Simulation summary

According to r2SCAN+rVV10, the band of the C-H stretch of CH bonded to two C and Ru (the higher in wavenumber of 2 such; 7 modes per cell) at the reacting site after the step Ru(EtCp)2 → C14H17Ru* + H* (Ru(EtCp)2 dissociates at a C-H bond of an ethyl's CH3) on Ir(111) with 0.25 ML of O in fcc hollows, (2×2) (cell covering 1.0 square nanometres) (remark: such values missed their lab check in r2SCAN+rVV10; the product may have lower forms) has an intensity-weighted mean harmonic frequency of 3223 1/cm, an anharmonicity-corrected wavenumber (Morse model) of 3097 1/cm and a harmonic wavenumber with deuterium substituted for hydrogen of 2394 1/cm.

At the optB88-vdW//rev-vdW-DF2 level, the reaction Ni(CH3)Cl* → NiCl* + CH3* on Ni(111) (remark: the same calculation in rev-vdW-DF2 missed its lab check) shows an energy barrier for the surface reaction from the adsorbed initial state of 0.45 eV.

According to PW6B95-D3(BJ)//ωB97X-D3(BJ), an intermediate complex in the ligand exchange MoH(O)2Cl + BH3 → MoH2(O)2 + BH2Cl in the gas phase (on the singlet surface, new bonds made with the old ones still present) (remark: not checked against measurements) has a relative enthalpy at 298 K (vs. separated reactants) of -77.7 kJ mol⁻¹.

At the r2SCAN+rVV10 level, monoclinic ZrO2 of space group P21/c doped with Y (12.5% of cation sites) and Si (6.25% of cation sites), compensated by vacancies on 3.12% of O sites (σ = 0, single SQS configuration, Zr26Y4Si2O62) (remark: not checked against measurements; the monoclinic phase is strongly distorted) shows a mean high-frequency relative permittivity of 4.55.

At the G0W0@ωB97X-D3(BJ)//ωB97X-D3(BJ) level, gaseous Nb(iPr)Cl4 (name: tetrachloro(isopropyl)niobium) (remark: not checked against measurements) shows a binding energy of occupied level 7, counted from the highest, with levels of like energy grouped of 12.9 eV, a binding energy of occupied level 8, counted from the highest, with levels of like energy grouped of 13.2 eV, a binding energy of occupied level 9, counted from the highest, with levels of like energy grouped of 13.4 eV, a binding energy of occupied level 10, counted from the highest, with levels of like energy grouped of 13.6 eV, a binding energy of occupied level 11, counted from the highest, with levels of like energy grouped of 14.0 eV and a binding energy of occupied level 12, counted from the highest, with levels of like energy grouped of 14.3 eV.

At the LAK on r2SCAN geometries level, an O atom (bonded to 2 In and 1 Ga; 3.69 Å from the defect) at an O vacancy holding one H (charge -1; as H on metal; the missing O was bonded to 1 In and 3 Ga; nearest metals Ga at 1.4 Å, Ga at 2.0 Å, Ga at 2.3 Å, In at 3.1 Å and Ga at 3.3 Å) in a-In-Ga-O (cation ratio In:Ga = 1:2) (remark: such values missed their lab check; a learned potential made the glass; metals trap two of the electrons, and in HSE06 such forms are almost never as stable as charge +1) shows a ¹⁷O C_Q of 4.77 MHz.

At the r2SCAN level, a Zn atom (bonded to 4 O; 3.64 Å from the defect) at an O vacancy holding one H (charge +1; as H on metal; the missing O was bonded to 1 In, 1 Ga and 1 Zn; nearest metals Ga at 2.1 Å, Zn at 2.1 Å, In at 2.7 Å, Ga at 2.7 Å and Zn at 3.1 Å) in amorphous In-Ga-Zn oxide (In:Ga:Zn = 1:4:1) (remark: such values missed their lab check; a learned potential made the glass) shows an electric quadrupole interaction constant C_Q(⁶⁷Zn) of 21.8 MHz and an asymmetry parameter η of the electric field gradient tensor of 0.77.

According to TASK, the indium vacancy near the interface between Al2O3 and As-terminated In0.5Ga0.5As(001) (d = 8.4 Å from interface 2 into In0.5Ga0.5As, bottom As-terminated (001) face of In0.5Ga0.5As facing Al2O3, 4-fold As coordination) (remark: one site in one model; a broken-symmetry spin state; the same calculation in HSE06 missed its lab check) has an effective correlation energy U for defect charge q = -2 of 0.29 eV.

According to HSE06 on r2SCAN geometries, V-substituted SiGe (F-43m, Ge-site dopant fraction 6.25%, dopant concentration 1.5×10²¹ cm⁻³) (ordered alloy, neutral dopants in a periodic supercell, undoped r2SCAN lattice parameters, without SOC) (remark: not checked against measurements; unreliable, as the coarse k-mesh may polarize the carriers falsely; its carriers are neither clearly free nor bound) has a spin magnetic moment per dopant atom of 3 Bohr magnetons, a V magnetic moment of 2.33 Bohr magnetons and a moment carried by the atoms neighbouring vanadium of -0.01 Bohr magnetons.

According to r2SCAN, Nb at the coincidence interface of Cu(111) with Ti-terminated TiN(111) (most stable site, one solute atom per 0.66 nm², matched at 4:3 surface cells, rotated by 30°, TiN strained by -2.4% and -2.4%) (remark: an idealized interface, with no sites tried inside the TiN) has a distance from the Nb solute to the nearest Ti atom of 2.52 Å, a distance from the Nb solute to the nearest Cu atom of 2.54 Å, a q_Bader of the Nb solute of 0.63 e, a magnetic moment of the Nb solute (Hirshfeld) of 0.00 Bohr magnetons and a Voronoi volume of the Nb solute of 13.5 Å³.

At the harmonic transition-state theory on r2SCAN+rVV10//rev-vdW-DF2 level, the reaction SiH3CH3* → SiH2CH3* + H* on Si-terminated PtSi(011) (axes b < a < c) precovered with 7.6 F per nm² (1.58 nm² of surface per periodic cell) (remark: the same calculation in rev-vdW-DF2 missed its lab check on clean surfaces' barriers; the surface itself rearranges; the layer rearranges into a lower form than its reference; an adsorbed state may be short-lived; the layer has a lower arrangement that the search missed; the saddle has no imaginary mode on a rigid slab; counts from the reactant's rearranged layer; the top may be too high, as its layer is in a higher form than the reactant's; may include a further rebuilding of the surface) shows a common logarithm of the rate constant of the back reaction in s⁻¹ per site, at 300 °C and unit coverages of 5.8.

At the r2SCAN+rVV10 level, the band of the Ga-O stretch of OH bonded to Ga (the higher in wavenumber of 2 such; one mode per cell) at the reacting site before the step O-H* + O-AlCl2* → (O)2AlCl* + HCl (earlier: AlCl3 monomer binds at O-H and loses Cl as HCl) on a-InGaZnO4 with 6.9 surface OH sites per nm² (cell covering 1.2 square nanometres) (remark: such values missed their lab check in r2SCAN+rVV10; one small patch, and a learned potential made the glass; other bonds also changed, which the equation doesn't show) shows a band position (harmonic approximation) of 675 1/cm and a harmonic wavenumber with deuterium substituted for hydrogen of 681 1/cm.

According to binary-encounter-Bethe (BEB) theory on G0W0 levels//ωB97X-D3(BJ), gaseous WO2(OEt)2 (name: diethoxodioxotungsten) (remark: not checked against measurements) has a Maxwellian electron-impact ionization rate coefficient at T_e = 2 eV of 3e-16 m³/s, a Maxwellian electron-impact ionization rate coefficient at T_e = 3 eV of 3e-15 m³/s, a Maxwellian electron-impact ionization rate coefficient at T_e = 5 eV of 2.3e-14 m³/s and a Maxwellian electron-impact ionization rate coefficient at T_e = 10 eV of 1.4e-13 m³/s.

At the PW6B95-D3(BJ)//ωB97X-D3(BJ) level, the gas-phase ligand exchange via proton transfer YCl3 + (CH3)2NNH2 → Y(CH3N(CH3)NH)Cl2 + HCl (remark: the same calculation in ωB97M-V missed its lab check on transition metals' reaction enthalpies) shows an enthalpy change of the reaction at 298 K of 39.6 kJ mol⁻¹.

According to LAK on r2SCAN geometries, an O atom (bonded to 4 In; 2.79 Å from the defect) at an O vacancy (charge 0; the missing O was bonded to 4 In; nearest metals In at 1.6 Å, In at 1.9 Å, In at 2.0 Å, In at 2.7 Å and In at 3.6 Å) in amorphous 4:1:1 indium-gallium-zinc oxide (remark: such values missed their lab check; a learned potential made the glass) has a ¹⁷O C_Q of -2.67 MHz.

At the RPBE//r2SCAN+rVV10 level, the reaction HfBr3* + F* + SiBr4(g) → HfBr4* + SiFBr3(g) at a top Hf atom (originally bonded to 6 F) on amorphous HfOF2 model (simulation cell with a 1.39 nm² cross-section parallel to the surface) (remark: not checked against measurements; a state may be metastable; one site of one small amorphous model) shows a ΔE_rxn for the ligand-uptake step of 0.66 eV.